Computed values

Compound & Case & Functional & Remark & Result \\
\hline
methyl-terminated amorphous SiO$_{2}$ with residual OH (2.8 Si-CH$_{3}$ and 1.4 OH per nm²), a model of SiOCH & reaction OH* + APTES → C9H22NO3Si* + H2O (APTES = (3-aminopropyl)triethoxysilane), 1.45 nm² surface unit cell, gas-phase pressure of 10 Pa & transition-state theory on rev-vdW-DF2//r2SCAN+rVV10 & this method missed its lab check on sticking probabilities; one patch of a glass that a learned potential made; the slab may have a lower form; with estimated vibrations & log10 of the net rate per site in s⁻¹, ignoring competing reactions (150 °C) -9.2; log10 of the net rate per site in s⁻¹, ignoring competing reactions (250 °C) -8.5; log10 of the net rate per site in s⁻¹, ignoring competing reactions (350 °C) -8.1; log10 of the net rate per site in s⁻¹, ignoring competing reactions (450 °C) -7.8 \\
bare (0001) face of ruthenium & reaction CoCp(CO)2 → CoCp(CO)2* (between the inhibitors; CoCp(CO)2 = dicarbonyl(cyclopentadienyl)cobalt) at a full inhibitor layer of bis(dimethylamino)dimethylsilane (bound by SiMe2(NMe2)2 → SiC6H17N2* + ½ H2; 1.9 per nm²), 1.57 nm² surface unit cell, gas-phase pressure of 10 Pa & transition-state theory on r2SCAN+rVV10 & not checked against measurements; from a constrained structure, not a true saddle; the inhibitors move aside, over an unknown barrier; the top may be a constrained point on the way into the layer; with estimated vibrations & log10 of the net rate per site in s⁻¹, ignoring competing reactions (150 °C) 1.0; log10 of the net rate per site in s⁻¹, ignoring competing reactions (250 °C) 0.5; log10 of the net rate per site in s⁻¹, ignoring competing reactions (350 °C) 0.3 \\
bare (111) face of copper & reaction Hf(NMe2)4 → C8H23HfN4* + H* (by C-H scission; Hf(NMe2)4 = tetrakis(dimethylamido)hafnium) at a full inhibitor layer of butyl(dimethylamino)dimethylsilane (bound by SiMe2(nBu)(NMe2) → SiC8H20N* + ½ H2; 1.3 per nm²), less one molecule per cell,, 1.48 nm² surface unit cell, gas-phase pressure of 10 Pa & transition-state theory on rev-vdW-DF2//r2SCAN+rVV10 & not checked against measurements; assumes that the H is carried off; no path to this product was searched; with estimated vibrations & log10 of the net rate per site in s⁻¹, ignoring competing reactions (150 °C) -3.5; log10 of the net rate per site in s⁻¹, ignoring competing reactions (250 °C) -3.9; log10 of the net rate per site in s⁻¹, ignoring competing reactions (350 °C) -4.1 \\
disordered RuO$_{2}$ layer on Ru(0001), with 3.8 OH per nm² (a model of ruthenium's native oxide) & reaction HfCl4 → HfCl3* + Cl* at a full inhibitor layer of aniline (bound by aniline + OH* → C6H6N* + H2O; 3.8 per nm²), less one molecule per cell,, 1.57 nm² surface unit cell, gas-phase pressure of 10 Pa & transition-state theory on rev-vdW-DF2//r2SCAN+rVV10 & not checked against measurements; an upper limit; its electronic state is in doubt; one patch of a glass that a learned potential made; with estimated vibrations & log10 of the net rate per site in s⁻¹, ignoring competing reactions (150 °C) 4.2; log10 of the net rate per site in s⁻¹, ignoring competing reactions (250 °C) 4.1; log10 of the net rate per site in s⁻¹, ignoring competing reactions (350 °C) 3.8 \\
beta-Si$_{3}$N$_{4}$ (0001) with 6.0 OH and 6.0 NH groups per nm² & reaction O-H* + Ru(acac)3 → O-Ru(acac)2* + Hacac (Ru(acac)3 = tris(acetylacetonato)ruthenium), 1.50 nm² surface unit cell, gas-phase pressure of 10 Pa & transition-state theory on rev-vdW-DF2//r2SCAN+rVV10 & this method missed its lab check on sticking probabilities; a lower, reacted state exists; the saddle covers only part of the step; the slab has a lower form & log10 of the net rate per site in s⁻¹, ignoring competing reactions (150 °C) -8.7; log10 of the net rate per site in s⁻¹, ignoring competing reactions (250 °C) -7.8; log10 of the net rate per site in s⁻¹, ignoring competing reactions (350 °C) -7.2; log10 of the net rate per site in s⁻¹, ignoring competing reactions (450 °C) -6.7 \\
bare (110) face of tungsten & reaction Hf(OiPr)4 → C12H27HfO4* + H* (by C-H scission; Hf(OiPr)4 = tetraisopropoxohafnium) at a full inhibitor layer of butanethiol (bound by BuSH → C4H9* + S* + ½ H2; 2.7 per nm²), less one molecule per cell,, 1.48 nm² surface unit cell, gas-phase pressure of 10 Pa & transition-state theory on r2SCAN+rVV10 & not checked against measurements; a higher saddle may lie on the way; an unconfirmed saddle; assumes that the H is carried off; no path to this product was searched; the inhibitors move aside, over an unknown barrier; with estimated vibrations & log10 of the net rate per site in s⁻¹, ignoring competing reactions (150 °C) -0.9; log10 of the net rate per site in s⁻¹, ignoring competing reactions (250 °C) 1.6; log10 of the net rate per site in s⁻¹, ignoring competing reactions (350 °C) 2.4 \\
bare TiN(100) surface & reaction RuCp2 → C10H9Ru* + H* (by C-H scission, with the H going to the surface's N; RuCp2 = bis(cyclopentadienyl)ruthenium), 1.16 nm² surface unit cell, gas-phase pressure of 10 Pa & transition-state theory on r2SCAN+rVV10 & this method missed its lab check on sticking probabilities; the product can fall back, so it assumes a further step that takes 1 s; with estimated vibrations & log10 of the net rate per site in s⁻¹, ignoring competing reactions (150 °C) -10.5; log10 of the net rate per site in s⁻¹, ignoring competing reactions (250 °C) -10.8; log10 of the net rate per site in s⁻¹, ignoring competing reactions (350 °C) -11.0; log10 of the net rate per site in s⁻¹, ignoring competing reactions (450 °C) -11.1 \\
amorphous HfO$_{2}$ with 6.7 OH/nm² & reaction O-H* + Hf(OtBu)4 → O-Hf(OtBu)3* + tBuOH (Hf(OtBu)4 = tetrakis(tert-butoxo)hafnium) at a full inhibitor layer of bis(dimethylamino)dimethylsilane (bound by SiMe2(NMe2)2 + H* → SiC4H12N* + C2H7N; 1.7 per nm²), 1.19 nm² surface unit cell, gas-phase pressure of 10 Pa & transition-state theory on rev-vdW-DF2//r2SCAN+rVV10 & not checked against measurements; a higher saddle may lie on the way; a surface atom is drawn up, over an unknown barrier; an unconfirmed saddle; crowded by its periodic images; one patch of a glass that a learned potential made; with estimated vibrations & log10 of the net rate per site in s⁻¹, ignoring competing reactions (150 °C) -13.9; log10 of the net rate per site in s⁻¹, ignoring competing reactions (250 °C) -12.6; log10 of the net rate per site in s⁻¹, ignoring competing reactions (350 °C) -11.6 \\
amorphous Al$_{2}$O$_{3}$ with 7.2 OH/nm² & reaction O-H* + WCl5 → O-WCl4* + HCl at a full inhibitor layer of bis(dimethylamino)dimethylsilane (bound by SiMe2(NMe2)2 + H* → SiC4H12N* + C2H7N; 1.8 per nm²), less one molecule per cell,, 1.11 nm² surface unit cell, gas-phase pressure of 10 Pa & transition-state theory on r2SCAN+rVV10 & not checked against measurements; one patch of a glass that a learned potential made; the slab has a lower form; with estimated vibrations & log10 of the net rate per site in s⁻¹, ignoring competing reactions (250 °C) 4.1; log10 of the net rate per site in s⁻¹, ignoring competing reactions (400 °C) 4.0; log10 of the net rate per site in s⁻¹, ignoring competing reactions (550 °C) 4.0 \\
native oxide of tungsten, modeled as amorphous WO$_{3}$ with 4.1 OH per nm² & reaction Mo(NtBu)2(NMe2)2 → Mo(NtBu)2(NMe2)* + NMe2* (Mo(NtBu)2(NMe2)2 = bis(tert-butylimido)bis(dimethylamido)molybdenum), 1.46 nm² surface unit cell, gas-phase pressure of 10 Pa & transition-state theory on optB88-vdW//r2SCAN+rVV10 & r2SCAN+rVV10 missed its lab check on sticking probabilities; a lower path may exist; one patch of a glass that a learned potential made; the product can fall back, so it assumes a further step that takes 1 s; with estimated vibrations & log10 of the net rate per site in s⁻¹, ignoring competing reactions (150 °C) -0.7; log10 of the net rate per site in s⁻¹, ignoring competing reactions (250 °C) -3.3; log10 of the net rate per site in s⁻¹, ignoring competing reactions (350 °C) -5.6; log10 of the net rate per site in s⁻¹, ignoring competing reactions (450 °C) -7.3 \\
bare Mo(110) & reaction Mo(NtBu)2(NMe2)2 → Mo(NtBu)(NMe2)2* + NtBu* (Mo(NtBu)2(NMe2)2 = bis(tert-butylimido)bis(dimethylamido)molybdenum) at a full inhibitor layer of butylphosphonic acid (bound by BuPO3H2 → PC4H10O3* + ½ H2; 5.9 per nm²), 1.54 nm² cell, gas at 10 Pa & transition-state theory on rev-vdW-DF2//r2SCAN+rVV10 & not checked against measurements; a structure isn't fully relaxed; a surface atom is drawn up, over an unknown barrier; from a constrained structure, not a true saddle; its electronic state is in doubt; the final products' energy is unknown; with estimated vibrations & log10 of the net rate per site in s⁻¹, ignoring competing reactions (150 °C) -92.3; log10 of the net rate per site in s⁻¹, ignoring competing reactions (250 °C) -75.9; log10 of the net rate per site in s⁻¹, ignoring competing reactions (350 °C) -64.7 \\
bare Co(0001) & reaction MoO2Cl2 → MoOCl2* + O* at a full inhibitor layer of acetylacetone (enol) (bound by Hacac → C5H7O2* + ½ H2; 2.7 per nm²), less one molecule per cell,, 1.47 nm² cell, gas at 10 Pa & transition-state theory on rev-vdW-DF2//r2SCAN+rVV10 & not checked against measurements; from a constrained structure, not a true saddle; the product can fall back, so it assumes a further step that takes 1 s; with estimated vibrations & log10 of the net rate per site in s⁻¹, ignoring competing reactions (250 °C) -5.5; log10 of the net rate per site in s⁻¹, ignoring competing reactions (400 °C) -4.3; log10 of the net rate per site in s⁻¹, ignoring competing reactions (550 °C) -4.8 \\
AlN(0001) with 0.75 ML NH$_{2}$ + 0.25 ML NH$_{3}$ on the surface Al atoms & reaction N-H* + Ru(C6H6)(chd) → N-Ru(chd)(C6H6·H)* (Ru(C6H6)(chd) = (benzene)(1,3-cyclohexadiene)ruthenium), 1.00 nm² surface unit cell, gas-phase pressure of 10 Pa & transition-state theory on HSE06-D3(BJ)//r2SCAN+rVV10 & r2SCAN+rVV10 missed its lab check on sticking probabilities; a higher saddle may lie on the way; a lower path may exist; the polar slab has an unscreened field; the product can fall back, so it assumes a further step that takes 1 s; with estimated vibrations & log10 of the net rate per site in s⁻¹, ignoring competing reactions (150 °C) -41.2; log10 of the net rate per site in s⁻¹, ignoring competing reactions (250 °C) -36.2; log10 of the net rate per site in s⁻¹, ignoring competing reactions (350 °C) -32.8; log10 of the net rate per site in s⁻¹, ignoring competing reactions (450 °C) -30.3 \\
amorphous Ta2O5 with 4.7 OH per nm² & reaction MoCl5 → MoCl4* + Cl* at a full inhibitor layer of acetylacetone (enol) (bound by Hacac + OH* → C5H7O2* + H2O; 3.1 per nm²), less one molecule per cell,, 1.27 nm² cell, gas at 10 Pa & transition-state theory on optB88-vdW//r2SCAN+rVV10 & not checked against measurements; a product has no bond to the surface, and might desorb; from a constrained structure, not a true saddle; one patch of a glass that a learned potential made; other bonds change too; the product can fall back, so it assumes a further step that takes 1 s; the reference layer relaxed to a lower form; the slab has a lower form; with estimated vibrations & log10 of the net rate per site in s⁻¹, ignoring competing reactions (250 °C) 3.8; log10 of the net rate per site in s⁻¹, ignoring competing reactions (400 °C) 1.5; log10 of the net rate per site in s⁻¹, ignoring competing reactions (550 °C) -1.2 \\
(110) face of silicon in which every outermost atom carries one hydrogen atom & reaction Si-H* + Si2H6 → Si-SiH3* + SiH4, 1.25 nm² surface unit cell, gas-phase pressure of 10 Pa & transition-state theory on optB88-vdW//r2SCAN+rVV10 & r2SCAN+rVV10 missed its lab check on sticking probabilities & log10 of the net rate per site in s⁻¹, ignoring competing reactions (150 °C) -24.6; log10 of the net rate per site in s⁻¹, ignoring competing reactions (250 °C) -19.8; log10 of the net rate per site in s⁻¹, ignoring competing reactions (350 °C) -16.5; log10 of the net rate per site in s⁻¹, ignoring competing reactions (450 °C) -14.0 \\
amorphous MoO$_{3}$ with 4.1 × 10¹⁴ OH/cm² (model of Mo native oxide) & reaction C3H9OSi* + H2O → C3H10OSi + OH* at a full inhibitor layer of (dimethylamino)trimethylsilane (bound by SiMe3(NMe2) + H* → SiC3H9* + C2H7N; 2.7 per nm²), 1.46 nm² surface unit cell, gas-phase pressure of 10 Pa & transition-state theory on rev-vdW-DF2//r2SCAN+rVV10 & r2SCAN+rVV10 missed its lab check on layers' densities and losses; a higher saddle may lie on the way; one patch of a glass that a learned potential made; the loss may only thin the layer & log10 of the net rate per site in s⁻¹, ignoring competing reactions (150 °C) -1.5; log10 of the net rate per site in s⁻¹, ignoring competing reactions (250 °C) -1.1; log10 of the net rate per site in s⁻¹, ignoring competing reactions (350 °C) -0.8; log10 of the net rate per site in s⁻¹, ignoring competing reactions (450 °C) -0.5 \\
hydroxylated monoclinic ZrO2(-111), with 4.5 bridging OH per nm² & reaction HfI4 → HfI3* + I*, 1.33 nm² cell, gas at 10 Pa & transition-state theory on HSE06-D3(BJ)//r2SCAN+rVV10 & r2SCAN+rVV10 missed its lab check on sticking probabilities; includes a rearrangement of the surface; the product can fall back, so it assumes a further step that takes 1 s & log10 of the net rate per site in s⁻¹, ignoring competing reactions (150 °C) 0.3; log10 of the net rate per site in s⁻¹, ignoring competing reactions (250 °C) 0.3; log10 of the net rate per site in s⁻¹, ignoring competing reactions (350 °C) 0.3; log10 of the net rate per site in s⁻¹, ignoring competing reactions (450 °C) 0.3 \\
amorphous TiO2 with 4.1 OH per nm² & reaction O-[C3H9Si]* + MoO2Cl2 → O-MoOCl2(O[C3H9Si])* at a full inhibitor layer of (dimethylamino)trimethylsilane (bound by SiMe3(NMe2) + H* → SiC3H9* + C2H7N; 3.4 per nm²), less one molecule per cell,, 1.46 nm² cell, gas at 10 Pa & transition-state theory on HSE06-D3(BJ)//r2SCAN+rVV10 & not checked against measurements; one patch of a glass that a learned potential made; the product can fall back, so it assumes a further step that takes 1 s; with estimated vibrations & log10 of the net rate per site in s⁻¹, ignoring competing reactions (250 °C) -8.7; log10 of the net rate per site in s⁻¹, ignoring competing reactions (400 °C) -7.6; log10 of the net rate per site in s⁻¹, ignoring competing reactions (550 °C) -8.7 \\
Cu$_{2}$O(100) with bridging OH at an areal density of 5.6/nm², standing in for copper's native oxide & reaction Ru(tmm)(CO)3 → Ru(tmm)(CO)2* + CO (Ru(tmm)(CO)3 = tricarbonyl(trimethylenemethane)ruthenium) at a full inhibitor layer of aniline (bound by aniline + OH* → C6H6N* + H2O; 4.2 per nm²), 1.43 nm² surface unit cell, gas-phase pressure of 10 Pa & transition-state theory on r2SCAN+rVV10 & not checked against measurements; from a constrained structure, not a true saddle; the final products' energy is unknown; with estimated vibrations & log10 of the net rate per site in s⁻¹, ignoring competing reactions (150 °C) -45.8; log10 of the net rate per site in s⁻¹, ignoring competing reactions (250 °C) -37.3; log10 of the net rate per site in s⁻¹, ignoring competing reactions (350 °C) -31.5 \\